| crystal | space group | experiment | theory | result |
|---|---|---|---|---|
| CdGeN₂ | Pna2₁, no. 33 | - | r²SCAN | mass density 6.72 g cm⁻³; energy relative to competing phases -10 meV atom⁻¹; cohesive energy per atom 3.72 eV per atom |
| BeCa₇O₁₂V₄ | P3m1, no. 156 | - | HSE06 | mass density 3.94 g cm⁻³; energy relative to competing phases 104 meV atom⁻¹ |
| In₄Zr₅ | I4/mmm, no. 139 | - | PBEsol | mass density 7.80 g cm⁻³; energy relative to competing phases 80 meV atom⁻¹; electronic density of states at the Fermi level N(EF) 1.01 per eV per atom |
| CSi | P6̄m2, no. 187 | CSi (phase not stated): cohesive energy 283 kcal/mol (heat of vaporization); CSi (phase not stated, 6-layer polytype): density 3.22 g/cm³ (ceramic, hot-pressed armor grade CSi-N, mixed 6H, 15R, 3C polytypes) | r²SCAN | mass density 3.16 g cm⁻³; energy relative to competing phases 143 meV atom⁻¹; cohesive energy per atom 6.29 eV per atom |
| BEr₂RhSi₂ | Fddd, no. 70 | - | r2SCAN+rVV10 | mass density 8.24 g cm⁻³; energy relative to competing phases 165 meV atom⁻¹; electronic density of states at the Fermi level N(EF) 0.47 per eV per atom |
| Li₂N₂Ti | P3̄m1, no. 164 | - | r²SCAN | mass density 3.41 g cm⁻³; energy relative to competing phases 22 meV atom⁻¹; cohesive energy per atom 4.71 eV per atom |
| N₅Ti₈ | P4̄m2, no. 115 | - | r²SCAN | mass density 5.02 g cm⁻³; energy relative to competing phases 44 meV atom⁻¹; cohesive energy per atom 6.31 eV per atom; electronic density of states at the Fermi level N(EF) 0.49 per eV per atom |
| Mg₂N₂Sr | C2/m, no. 12 | - | r²SCAN | mass density 3.78 g cm⁻³; cohesive energy per atom 3.81 eV per atom |
| AgCdInSe₃ | Cm, no. 8 | - | r2SCAN+rVV10 | mass density 5.67 g cm⁻³; energy relative to competing phases 14 meV atom⁻¹; cohesive energy per atom 3.10 eV per atom |
| Pb15GdGeS15 | I4mm | - | r²SCAN | mass density 7.45 g cm⁻³; energy relative to competing phases 53 meV atom⁻¹; cohesive energy per atom 3.63 eV per atom; electronic density of states at the Fermi level N(EF) 0.17 per eV per atom |
| In₂S₃Si | P1̄, no. 2 | - | r2SCAN+rVV10 | mass density 3.91 g cm⁻³; energy relative to competing phases 90 meV atom⁻¹; cohesive energy per atom 3.79 eV per atom |
| Bi₁₅CuMoO₅₆Ti₁₅ | C2, no. 5 | - | r²SCAN | mass density 7.21 g cm⁻³; energy relative to competing phases 24 meV atom⁻¹; cohesive energy per atom 5.47 eV per atom |
| Br₂C₁₂Pr | Pmm2, no. 25 | - | r2SCAN+rVV10 | mass density 3.46 g cm⁻³; electronic density of states at the Fermi level N(EF) 0.124 per eV per atom |
| Ni₅Pt₃ | P3m1, no. 156 | - | r²SCAN | mass density 14.40 g cm⁻³; energy relative to competing phases 48 meV atom⁻¹; cohesive energy per atom 5.10 eV per atom; electronic density of states at the Fermi level N(EF) 0.85 per eV per atom |
| Bi₂In₁₃Se₂₁ | P3̄, no. 147 | - | r2SCAN+rVV10 | mass density 6.33 g cm⁻³; energy relative to competing phases 13 meV atom⁻¹; cohesive energy per atom 3.30 eV per atom; electronic density of states at the Fermi level N(EF) 0.18 per eV per atom |
| Fe₂InRe | Cmcm, no. 63 | - | r²SCAN | mass density 10.77 g cm⁻³; energy relative to competing phases 57 meV atom⁻¹; cohesive energy per atom 4.76 eV per atom; electronic density of states at the Fermi level N(EF) 0.57 per eV per atom |
| Mg5Cd3Hf4O16 | C2 | - | r²SCAN | mass density 6.76 g cm⁻³; energy relative to competing phases 32 meV atom⁻¹; cohesive energy per atom 5.88 eV per atom |
| BiO₆RuTi | P312, no. 149 | - | r2SCAN+rVV10 | mass density 6.70 g cm⁻³; energy relative to competing phases 4 meV atom⁻¹; cohesive energy per atom 5.41 eV per atom |
| BGa₇N₈ | Cm, no. 8 | - | r²SCAN | mass density 5.98 g cm⁻³; energy relative to competing phases 136 meV atom⁻¹; cohesive energy per atom 4.63 eV per atom |
| C₂CaO₄ | Pmna, no. 53 | - | r²SCAN | mass density 1.95 g cm⁻³; energy relative to competing phases 70 meV atom⁻¹; cohesive energy per atom 6.06 eV per atom |
| Cs₅Ge₃ | Amm2, no. 38 | - | r²SCAN | mass density 2.95 g cm⁻³; cohesive energy per atom 2.03 eV per atom; electronic density of states at the Fermi level N(EF) 0.39 per eV per atom |
| cubic Laves phase Al₂Y | - | density 3.933 g/cm³ (X-ray density) | r²SCAN | mass density 3.92 g cm⁻³; energy relative to competing phases -93 meV atom⁻¹; cohesive energy per atom 4.35 eV per atom; electronic density of states at the Fermi level N(EF) 0.60 per eV per atom |
| O₂Si | R3̄c, no. 167 | O2Si (phase not stated): cohesive energy 433 kcal/mol; O2Si (α-tridymite): density 2.26 g/cm³ | r²SCAN | mass density 3.17 g cm⁻³; energy relative to competing phases 113 meV atom⁻¹; cohesive energy per atom 6.36 eV per atom |
| BaTc₃Ti₂ | P4/nmm, no. 129 | - | r²SCAN | mass density 6.49 g cm⁻³; cohesive energy per atom 4.94 eV per atom; electronic density of states at the Fermi level N(EF) 1.219 per eV per atom |
| CuO₆Sc₃ | Ibca, no. 73 | - | r²SCAN | mass density 4.23 g cm⁻³; energy relative to competing phases 72 meV atom⁻¹; cohesive energy per atom 6.28 eV per atom |
| B₂Be₂N₅P | C2, no. 5 | - | r²SCAN | mass density 3.36 g cm⁻³; energy relative to competing phases 115 meV atom⁻¹; cohesive energy per atom 5.85 eV per atom |
| Nb₂Si₃Y₃ | P6₃/mcm, no. 193 | - | r²SCAN | mass density 5.47 g cm⁻³; cohesive energy per atom 5.56 eV per atom; electronic density of states at the Fermi level N(EF) 0.493 per eV per atom |
| Ta3C2As2 | P-3m1 | - | r²SCAN | mass density 11.72 g cm⁻³; cohesive energy per atom 6.80 eV per atom; electronic density of states at the Fermi level N(EF) 0.403 per eV per atom |
| Ge₃Te₄ | R3̄m, no. 166 | - | r2SCAN+rVV10 | mass density 6.35 g cm⁻³; energy relative to competing phases 30 meV atom⁻¹; cohesive energy per atom 3.20 eV per atom; electronic density of states at the Fermi level N(EF) 0.59 per eV per atom |
| Cu₁₅Si₄ | I4̄3d, no. 220 | density 7.78 g/cm³ (cubic) | r²SCAN | mass density 7.97 g cm⁻³; energy relative to competing phases 2 meV atom⁻¹; cohesive energy per atom 4.14 eV per atom; electronic density of states at the Fermi level N(EF) 0.20 per eV per atom |
| Co₃IrS₄Sb₄ | R3, no. 146 | - | r²SCAN | mass density 7.96 g cm⁻³; energy relative to competing phases 52 meV atom⁻¹; cohesive energy per atom 4.01 eV per atom |
| Sr3Lu2Si3O12 | Ia-3d | - | r²SCAN | mass density 5.68 g cm⁻³; energy relative to competing phases 2 meV atom⁻¹; cohesive energy per atom 6.50 eV per atom |